| Crystal | Case | Theory | Remark | ⁶⁷Zn NQCC (C_Q) [MHz] |
|---|---|---|---|---|
| a-InGaZnO (In:Ga:Zn = 1:3:6) | Zn atom (bonded to 4 O; 2.62 Å from the defect) at an O vacancy holding two H (charge +2; as one H on metal and a hydroxyl; the missing O was bonded to 4 Zn; nearest metals Zn at 1.8 Å, Zn at 2.1 Å, Zn at 2.7 Å, Zn at 2.9 Å and Ga at 3.5 Å) | HSE06 on r2SCAN geometries | such values missed their lab check; a learned potential made the glass | -39.0 |